Ir1 La1 O6 Sb1 (#149) was studied in optB88-vdW, where its net spin moment equals 0.1 μ_B/atom.
Ag2 Mg1 Si1 Te4 (#82) was studied in B3LYP, where its theoretical bandgap energy equals 2.1 eV.
Within PET-OMAD-S (machine-learned potential), calcium scandium silver telluride (CaScAgTe3) (#63) is found to have a lowest zone-centre optic mode frequency (negative when imaginary) of 38.28 cm^-1.
SnS2 (tin disulfide) (#187) was studied in rev-vdW-DF2, where its average volume per atom equals 26 Å3/atom.
Within PET-OMat-S (machine-learned potential), intermetallic Pd2Co13 (#2) is found to have a G_Hill of 84.14 GPa, a Hill Young's modulus E_H of 218.0 GPa, a Poisson's ratio (Hill) of 0.295, a polycrystalline longitudinal elastic wave velocity v_l of 5.555 km/s, a speed of sound (shear waves, polycrystal) of 2.993 km/s and a θ_D^el of 440.2 K.
Within PBEsol, Ce1 O1 P1 Pt1 (#129) is found to have an average volume per atom of 16 Å3/atom.
Al1 B1 Ga2 P3 Sb1 (#156) (biaxially strained by +0.75% in the (0001) plane) was studied in PBEsol, where its mean density of states in a window of roughly ±0.2 eV centred on E_F equals 0.140 states/eV per atom, its energy relative to the unstrained structure equals 1.005 meV atom⁻¹ and its mean in-plane stress σ_∥ (positive = tensile) equals 1.107 GPa.
PdPt5 (C2/m) (at 2.5 GPa) was studied in MACE-MPA-0 (machine-learned potential), where its average volume per atom equals 15 Å3/atom.
Within SevenNet-l3i5 (machine-learned potential), intermetallic CaMg2Ir (#63) is found to have an average volume per atom of 23 Å3/atom.
Within HSE06, intermetallic Y4Pt3Ga (#25) (biaxially strained by -2% in the (001) plane) is found to have a mean density of states in a window of roughly ±0.2 eV centred on E_F of 0.638 states/eV per atom, an energy relative to the unstrained structure of 7.871 meV atom⁻¹ and a mean in-plane stress σ_∥ (positive = tensile) of -2.703 GPa.
Within PBEsol, a 2D sheet of Np1 O5 S1 (under an in-plane biaxial strain of +3.6%) is found to have an avg. NN distance r_NN of 1.637 Å, an out-of-plane distance between the outermost atoms of 3.397 Å, a shortest O nearest-neighbour distance of 1.549 Å and a longest O bond length in the first coordination shell of 1.748 Å.
niobium nickel arsenide (NbNiAs) (#189) was studied in HISS, where its theoretical bandgap energy equals 0.0 eV.
copper aluminum fluoride (CuAlF6) (#147) (biaxially strained by -0.8% in the (0001) plane) was studied in PBEsol (remark: doubtful), where its maximum local spin moment equals 0.953 μ_B, its energy relative to the unstrained structure equals 0.624 meV atom⁻¹ and its mean in-plane stress σ_∥ (positive = tensile) equals -0.471 GPa.
Within r2SCAN, As1 In1 S2 (#160) is found to have an enthalpy of formation of -0.2 eV atom⁻¹.
SrRuO3 (SRO) (#140) was studied in HSE06, where its maximum local spin moment equals 1.439 μ_B. Measurements on SrRuO3 (perovskite, Pnma) find an ordered moment of 1.4 μB (for Ru, neutron diffraction).
Within AM05, titanium chromium nitride (TiCrN) (#129) is found to have a mean density of states in a window of roughly ±0.2 eV centred on E_F of 0.585 states/eV per atom.
Within HSE06, intermetallic SrAu4Bi4 (#87) is found to have a mean density of states in a window of roughly ±0.2 eV centred on E_F of 0.290 states/eV per atom.
Within HSE06, rubidium sodium zinc oxide (RbNaZn3O4) (#8) is found to have a theoretical bandgap energy of 2.9 eV.
Within r2SCANh, beta-oxygen (#166) is found to have a theoretical bandgap energy of 3.6 eV.
Bi1 Sb1 Sn1 Te4 (#11) (using the GeBiSbTe4 cell parameters) was studied in mTASK, where its theoretical bandgap energy equals 0.6 eV.
Within HSE06+D3(BJ), In2 O4 Sr3 Te2 (#166) (at 4.5 gigapascals) (remark: doubtful: it relaxed to a cell whose proportions differ from the given one's by over 8%) is found to have an average volume per atom of 18 Å3/atom.
Within r2SCAN, MgAg2MnO4 (P2/m) is found to have an average volume per atom of 12 Å3/atom.
TiVRh (P2/c) was studied in r2SCAN, where its mean density of states in a window of roughly ±0.4 eV centred on E_F equals 0.971 states/eV per atom.
Within r2SCAN, V2Ru4ZnSi (P4/nmm) (+4.5% biaxial strain in the (100) plane, other dimensions held) (remark: doubtful) is found to have an energy relative to the unstrained structure of 87.13 meV atom⁻¹.